r²SCAN gives Ta₅Al₃B (space group No. 193) a net spin moment of 0.00 μB per atom.
r2SCAN+rVV10 predicts that Ba2ScSbO6 (space group Fm-3m) has a cell volume per atom of 13.8 Å^3/atom.
RPBE gives a (112)-oriented surface of CeThSi₄ (space group No. 119) an energy of nitrogen adsorption with the revised Perdew–Burke–Ernzerhof (RPBE) functional of -1.04 eV.
r2SCAN+rVV10 gives a neutral indium vacancy (V_In) in tetragonal TlInSe₂ (space group No. 140) (μ_In at the In-rich limit) a ΔE_f of 3.33 eV.
r²SCAN predicts that a (0001)-oriented surface of Ba₈Nb₇O₂₄ (space group No. 164) has a surface energy of 0.66 J/m².
r2SCAN+rVV10, for its lowest face gives Tb2Pt6Al (space group C2/m) an E_surf of 1.23 J/m² and an electron work function of 4.68 eV.
r²SCAN predicts that β-NbPt₃ has a shear modulus G of 107 GPa and a Young's modulus E of 284 GPa.
r2SCAN+rVV10 gives a (101)-oriented surface of AgZn₂InS₄ (space group No. 121) a surface energy of 0.66 J/m².
HSE06 gives matlockite-type PbBrF a computed band gap E_g of 3.50 eV.
r²SCAN predicts that a neutral oxygen vacancy (V_O) in Ca₃(BO₃)P (space group No. 194) has a change in net spin moment caused by a single vacancy of 0.00 Bohr magnetons.
r2SCAN+rVV10 gives ordered In₀.₇₅Ga₀.₂₅Bi (space group No. 215) a compression modulus of 23 GPa.
r²SCAN predicts that a (151)-oriented surface of Lu₂NiIn₂Sn₄ (space group No. 65) (spin-restricted) has a vacuum work function of 4.00 eV.
r²SCAN predicts that Sc2NbN3 (space group I4/mmm) has a cell volume per atom of 11.0 Å^3/atom.
r2SCAN+rVV10 predicts that the (10-2) surface of Mn3(PO4)2 (space group P21/c) has a surface energy of 0.71 J/m².
r²SCAN predicts that the boron interstitial (Bᵢ) in Ti₆CO₂ (space group No. 162) has a B–host binding energy for a single guest atom of 1.11 eV, a ΔV on adding one B atom of 4.7 Å^3 and a Δμ_tot of the cell upon incorporation of a single B atom of 0.00 Bohr magnetons.
r²SCAN predicts that Sr₈Rh₃RuO₁₆ (space group No. 82) has a ΔH_f of -2.28 eV per atom.
PBEsol predicts that Mg2HgCdS4 (space group I-42m) has an ionisation energy of a hydrogen-like donor of 29.6 meV, an effective Bohr radius of a hydrogenic donor of 25.3 angstrom and an ε_static (point-charge screening) of 9.6.
r²SCAN gives Ru2VGe (space group Fm-3m) a compression modulus of 258 GPa.
RPBE gives a (100)-oriented surface of ordered Sn₀.₅Ge₀.₅ (space group No. 216) a surface energy of 0.56 J/m².
HSE06 gives Cu8SiSe6 (space group Pmn21) a net spin moment of 0.00 μB per atom.
r²SCAN gives CuTa₂S₄ (space group No. 26) a computed band gap E_g of 0.00 eV.
r2SCAN+rVV10 gives Sb₂S (space group No. 164) a ΔH_f of -0.11 eV per atom.
r2SCAN+rVV10 gives a (110)-oriented surface of ordered CuGa₀.₅Al₀.₅Se₂ (space group No. 82) a surface energy of 0.59 J/m².
HSE06 predicts that ordered In₀.₅Ga₀.₅O (space group No. 166) has a Heyd–Scuseria–Ernzerhof (HSE06) bulk modulus B of 157 GPa, an elastic shear modulus μ at the HSE06 level of 85 GPa and a Young's modulus E from the HSE06 hybrid functional of 215 GPa.
r²SCAN predicts that LiYNi₂Ge₂ (space group No. 26) has a ΔH_f of -0.60 eV per atom.
r2SCAN+rVV10 gives CuGa₃(NO₂)₄(NO₃)₁₆ (space group No. 5) (remark: the magnetic order is undecided) a net spin moment of 0.03 μB per atom.
r2SCAN+rVV10 gives cubic SrSnO₃ (space group No. 221) a ΔH_f of -2.53 eV per atom.
r²SCAN gives GdPdCu₄ (space group No. 216) a shear modulus G of 48 GPa and a Young's modulus E of 128 GPa.
r²SCAN gives MgTiNi (space group P4/nmm) a crystal density of 4.62 g/cc, a formation energy with respect to competing phases of 42 meV per atom, an energy of cohesion of 3.91 eV per atom and an electronic DOS g(E_F) of 0.86 per eV per atom.
HSE06 predicts that DyClF₂ (space group No. 11) (remark: 4f levels left out) has a computed lowest direct bandgap of 6.86 eV.
r²SCAN gives a (110)-oriented surface of Zn₅Al₇ (space group No. 25) a surface energy of 0.89 J/m².
r²SCAN gives Ba₃Zn₄ (space group No. 63) a compression modulus of 21 GPa.